According to rev-vdW-DF2, SiHI2 adsorbed on Si-terminated Mo3Si(110) precovered with 7.4 Br per nm² (1.35 nm² cell) (remark: the layer rearranges into a higher form than its reference, and a lower one may exist; an adsorbed state may be short-lived) has a shortest interfacial I–Si bond, adsorbate I to surface Si of 2.77 Å, a shortest interfacial Si–Mo bond, adsorbate Si to surface Mo of 2.60 Å, a length of the longest I-Si bond within the adsorbed species of 2.58 Å and a r(Si–H) within the adsorbate of 1.50 Å.